Calculated properties

Crystal & Space group & Case & Functional & Density of states within about 0.2 eV of the Fermi energy [states/eV per atom] \\
\hline
Ru2PAs & Pmc21 & (010) surface, 19.4 Å film & DFT-PBE & 0.533 \\
MnP-type ZrTe & Pnma & (100) surface, 11.1 Å film & DFT-PBE & 0.817 \\